DFT results

[DFT (PBEsol)] CaAu3Zn3 (P63/m), (0001) surface, 8.4 Å film: density of states within about 0.2 eV of the Fermi level = 0.389 states/eV per atom
[DFT (PBEsol)] tetragonal RhPd₅ (P4/mmm, tetragonal): density of states within about 0.2 eV of the Fermi level = 1.976 states/eV per atom
[DFT (r2SCAN)] hexagonal Ru₅Pt (P6̄m2, hexagonal), (112̄0) slab, slab thickness = 4.1 Å: density of states within about 0.2 eV of the Fermi level = 1.406 states/eV per atom
[HISS] orthorhombic Zr₂AuC (Cmcm, orthorhombic): density of states within about 0.2 eV of the Fermi level = 0.408 states/eV per atom
[r²SCAN+rVV10] tetragonal CoPtCu (P4mm, tetragonal), (110) slab, slab thickness = 5.7 Å: density of states within about 0.2 eV of the Fermi level = 0.758 states/eV per atom, spin polarisation near the Fermi level = -46.85 %, largest spin moment on one atom = 2.182 μB
[DFT (r2SCAN)] YSn₃, (111) slab, approximately 11 Å thick, with Pd on the outermost Sn sites (remark: doubtful): density of states within about 0.2 eV of the Fermi level = 0.281 states/eV per atom
[hybrid DFT (HSE06)] tetragonal PdAuAl₄ (P4/mmm, tetragonal), (101) slab, slab thickness = 3.4 Å (remark: doubtful): density of states within about 0.2 eV of the Fermi level = 0.329 states/eV per atom
[HISS] rhombohedral Sr₂NiCu (R3m, rhombohedral): density of states within about 0.2 eV of the Fermi level = 0.591 states/eV per atom, mean Fermi velocity = 5.722 10⁵ m/s
[HSEsol] rhombohedral TaSe₂ (R3̄m, rhombohedral): density of states within about 0.2 eV of the Fermi level = 0.453 states/eV per atom, mean Fermi velocity = 5.957 10⁵ m/s
[DFT (PBEsol)] monoclinic Rh₃Pt₇ (C2/m, monoclinic): density of states within about 0.2 eV of the Fermi level = 1.762 states/eV per atom, shear modulus (Hill average) = 103.0 GPa, Young's modulus (Hill average) = 276.5 GPa, Poisson's ratio (Hill average) = 0.342, longitudinal speed of sound in a polycrystal = 4.739 km/s, transverse speed of sound in a polycrystal = 2.323 km/s
[DFT (PBEsol)] Zr2MnRh (P4/mmm) (remark: doubtful): density of states within about 0.2 eV of the Fermi level = 0.264 states/eV per atom
[DFT (PBEsol)] orthorhombic Hf₂NiC (Cmcm, orthorhombic), (001) slab, slab thickness = 8.4 Å: density of states within about 0.2 eV of the Fermi level = 0.728 states/eV per atom
[DFT (r2SCAN)] hexagonal Ti₄InGeN₂ (P6̄m2, hexagonal), (112̄0) slab, slab thickness = 4.5 Å: density of states within about 0.2 eV of the Fermi level = 0.668 states/eV per atom
[DFT (r2SCAN)] cubic La₂NiGa₆ (Fm3̄m, cubic), (111) slab, slab thickness = 20.4 Å: density of states within about 0.2 eV of the Fermi level = 0.384 states/eV per atom
[DFT (r2SCAN)] Mg3La3Au2In (P-62m), (10-10) surface, 6.5 Å film: density of states within about 0.2 eV of the Fermi level = 1.040 states/eV per atom
[SG4] tetragonal SrAg₂Al₂ (P4/nmm, tetragonal), (110) slab, slab thickness = 8.8 Å: density of states within about 0.2 eV of the Fermi level = 0.542 states/eV per atom